First-principles data

At the PBEsol level, RuGeO4 in Cmmm (remark: doubtful: the average over energy may be far from the value at the Fermi level itself, and can even change the other way) shows a near-Fermi-level density of states (DOS, window half-width ≈ 0.2 eV) of 0.515 states/eV per atom.
At the r2SCAN level, AuSnBi in C2 shows a near-Fermi-level density of states (DOS, window half-width ≈ 0.2 eV) of 0.434 states/eV per atom.